Simulation summary

Task: estimate the PET-OMat-S (machine-learned potential) result for a Pb atom occupying a Ge lattice site (Pb_{Ge}) in dinickel germanide in P6_3/mmc (1 in 12).
Answer: substitution energy E_sub 1.99 eV

Task: estimate the PBEsol result for Mg substituting for In (site 4 of 6) in In6PAs4Sb in P3m1 (1 in 18).
Answer: substitution energy E_sub -0.12 eV

Task: estimate the PET-OMat-S (machine-learned potential) result for a Te atom occupying an As lattice site (Te_{As}) (site 1 of 2) in Al7P5As2 in R3m (1 in 8).
Answer: substitution energy E_sub 0.58 eV

Task: estimate the PBEsol result for a Ga atom occupying a Ge lattice site (Ga_{Ge}) in CaYAuGe in F-43m (1 in 8).
Answer: substitution energy E_sub 0.23 eV

Task: estimate the TM result for a Mg atom occupying a Sc lattice site (Mg_{Sc}) (site 2 of 2) in Sc2PbHfO6 in R3 (1 in 8) (remark: doubtful: it includes the strain energy of another functional's geometry).
Answer: substitution energy E_sub 3.72 eV

Task: estimate the MACE-MPA-0 (machine-learned potential) result for a Nb atom occupying a Zr lattice site (Nb_{Zr}) in Sc4ZrRh5 in P4/mmm (1 in 4).
Answer: substitution energy E_sub 1.18 eV

Q: What does PET-OMAD-S (machine-learned potential) give for a Sn atom occupying an As lattice site (Sn_{As}) in Nb3AsSe3 in P6_3/m (1 in 4)?
A: The substitution energy E_sub is 1.79 eV.

Q: What does SG4 give for a Be atom occupying a Cu lattice site (Be_{Cu}) in chalcopyrite copper indium disulfide in I-42d (1 in 8)?
A: The substitution energy E_sub is -0.09 eV.